Calculated properties

## LaPt3Sb [I4mm], (100) surface, 6.2 Å film
PBEsol results
density of states within about 0.2 eV of the Fermi level: 0.567 states/eV per atom

## P3W2 [C2/m]
r2SCAN+D3(BJ)-ATM+SOC results
density of states within about 0.2 eV of the Fermi level: 0.309 states/eV per atom

## Mg4ScSe5(1 0 0) surface [I4/mmm], film thickness 5.8 Å
PBEsol results
remark: doubtful
density of states within about 0.2 eV of the Fermi level: 0.386 states/eV per atom

## CHf2N2Nb(1 1 0) surface [I4mm], film thickness 6.7 Å
rMS-RPBEl results
density of states within about 0.2 eV of the Fermi level: 0.277 states/eV per atom

## Al2NiSc(0 0 1) surface [Cmcm], film thickness 13.3 Å
PBEsol results
density of states within about 0.2 eV of the Fermi level: 0.572 states/eV per atom

## Ag2Au3In2(1 1 0) surface [C2/m], film thickness 7.6 Å
SOGGA results
density of states within about 0.2 eV of the Fermi level: 0.323 states/eV per atom

## MoTaV, (100) surface slab, ca. 8 Å thick, in the ordered crystal's own setting, outermost V sites occupied by Cr
PBEsol results
density of states within about 0.2 eV of the Fermi level: 0.937 states/eV per atom
spin polarisation near the Fermi level: 15.37 %
largest spin moment on one atom: 2.357 μB

## GeSc2 [P4/nmm]
v2-sregTM results
density of states within about 0.2 eV of the Fermi level: 0.715 states/eV per atom

## Cu3Zn(10-10) surface [P63/mmc], film thickness 8.8 Å
AM05 results
density of states within about 0.2 eV of the Fermi level: 0.338 states/eV per atom

## AsHf6Sb2 [P-62m]
r²SCAN results
density of states within about 0.2 eV of the Fermi level: 0.739 states/eV per atom

## ordered Hf0.75Ti0.25As [P3m1]
SOGGA results
density of states within about 0.2 eV of the Fermi level: 0.302 states/eV per atom

## IrPtRh2 [R-3m]
MS0 results
density of states within about 0.2 eV of the Fermi level: 1.151 states/eV per atom
mean Fermi velocity: 4.950 10⁵ m/s

## Cu7GaSi2(1 0 0) surface [I4/mmm], film thickness 4.0 Å
r²SCAN results
density of states within about 0.2 eV of the Fermi level: 0.299 states/eV per atom

## CaScCu2Ga2 [P-3m1]
PBEsol results
density of states within about 0.2 eV of the Fermi level: 0.462 states/eV per atom
shear modulus (Hill average): 47.30 GPa
Young's modulus (Hill average): 116.5 GPa
elastic constant C11: 182.9 GPa
elastic constant C12: 55.86 GPa
elastic constant C13: 25.38 GPa

## NbO4Ru(0 0 1) surface [P-421m], film thickness 11.5 Å
SCAN+rVV10 results
density of states within about 0.2 eV of the Fermi level: 0.354 states/eV per atom

## Al4CuPdSc2(1 1 0) surface [Amm2], film thickness 8.8 Å
rev-vdW-DF2 results
density of states within about 0.2 eV of the Fermi level: 0.620 states/eV per atom

## Sr2Ag2Ga [C2/c], (100) surface, 15.0 Å film
HSE06 results
remark: doubtful
density of states within about 0.2 eV of the Fermi level: 0.476 states/eV per atom

## Au3Cu2Ge [P4/mmm], (110) surface, 8.8 Å film
LDA results
remark: doubtful
density of states within about 0.2 eV of the Fermi level: 0.272 states/eV per atom

## C3Nb2V2(0 0 1) surface [C2/m], film thickness 14.9 Å
HSE03 results
density of states within about 0.2 eV of the Fermi level: 0.397 states/eV per atom

## BaCa6(10-10) surface [R-3], film thickness 9.5 Å
r²SCAN results
density of states within about 0.2 eV of the Fermi level: 1.534 states/eV per atom

## LaIrIn2 [Cmcm]
r2SCAN+SOC results
density of states within about 0.2 eV of the Fermi level: 0.479 states/eV per atom

## BaGa2InZn(0 1 0) surface [Imm2], film thickness 11.3 Å
HSE06 results
remark: doubtful
density of states within about 0.2 eV of the Fermi level: 0.413 states/eV per atom

## GePtSn(1 1 0) surface [F-43m], film thickness 4.4 Å
HISS results
density of states within about 0.2 eV of the Fermi level: 0.315 states/eV per atom

## ScZnSn [Pnma], (010) surface, 8.6 Å film
LDA results
density of states within about 0.2 eV of the Fermi level: 0.675 states/eV per atom